DFT results

When an O vacancy defect adjacent to a Sc vacancy defect in cubic scandium oxide is calculated with HSE06, the net spin moment (charge -1) is 0 μB, the net spin moment (charge -2) is 1 μB and the net spin moment (charge -3) is 0 μB.